We ran PBEsol on In4AlGaN6 (space group Pm) (+2% uniaxial strain along [100]) (remark: without LO-TO splitting) and found that its highest zone-center phonon is 662 cm-1.
We ran HSE06 on TaCu5Al4 (space group P4/mmm) (on the lattice of TaRu5Al4) (remark: without LO-TO splitting) and found that its highest zone-center phonon is 325 cm-1.
When BSeF (space group R3m) is calculated with r2SCAN+D3(BJ) (remark: without LO-TO splitting), the highest zone-center phonon is 1207 cm-1.
We ran HSE06 on PdPtIn$_2$ (space group Fm-3m) (on the lattice of PdNiIn2) (remark: without LO-TO splitting) and found that its highest zone-center phonon is 168 cm-1.